DFT results

| Crystal | Symmetry | Case | Functional | Cleavage energy [J/m2] |
|---|---|---|---|---|
| Ta2NiS5 (tantalum nickel sulfide) | Cmcm | atomically thin sheet, N = 2 layers | PET-MAD-S 1.6+D3(BJ) (machine-learned potential) | 0.4 |
| LaOI | P4/nmm | sheet, 2 layers | PBE+D3(BJ) | 0.3 |
| VS2 (vanadium disulfide) | P-3m1 | atomically thin sheet, N = 3 layers | PBE+D3(BJ) | 0.6 |
| α-germanium selenide | Pnma | atomically thin sheet, N = 3 layers | rev-vdW-DF2 | 0.5 |
| α-tin monoxide | - | atomically thin sheet, N = 2 layers | rev-vdW-DF2 | 0.4 |
| HfSSe | P3m1 | atomically thin sheet, N = 5 layers | PET-OMat-S+D3(BJ) (machine-learned potential) | 0.4 |
| beta-zirconium diiodide | - | atomically thin sheet, N = 2 layers | r2SCAN+rVV10 | 0.2 |
| 2H beta-gallium selenide | - | atomically thin sheet, N = 3 layers | PET-MAD-S 1.6+D3(BJ) (machine-learned potential) | 0.3 |